Simulation summary

At the LAK on r2SCAN geometries level, an O atom (bonded to 1 In and 2 Ga; 3.79 Å from the defect) at an O vacancy holding two H (charge +2; as one H on metal and a hydroxyl; the missing O was bonded to 2 In, 1 Ga and 1 Zn; nearest metals Ga at 1.7 Å, Zn at 2.0 Å, In at 2.6 Å, In at 2.9 Å and Ga at 3.1 Å) in amorphous InGaZnO4 of low density (5.53 g/cm³) (remark: such values missed their lab check; a learned potential made the glass) shows a ¹⁷O quadrupole coupling constant (C_Q) of 5.14 MHz.

At the RPBE//r2SCAN+rVV10 level, the etch step (*O)2SiF2 + H2O(g) + H2O(g) → (*O)SiF2(OH) + *OH + H2O(g) (H2O breaking the Si-O back bond, with a second H2O as the proton's relay) on α-quartz SiO2(0001) with 9.7 geminal silanols per nm² (1.44 nm² cell) (remark: not checked against measurements; a better way to the gas may need less) shows an energy required to desorb the volatile reaction product of 0.12 eV.